## Cr1 O5 Se1 [P-1, No. 2], evaluated at temperature T = 300 K
r2SCAN meta-GGA results
κL ∥ a (within one 100 nm grain): 3.4 W/mK
grain-interior phonon thermal conductivity parallel to b at 100 nm grain size: 3.3 W/mK
intragranular κ_lat along the c axis (grain size 100 nm): 4.8 W/mK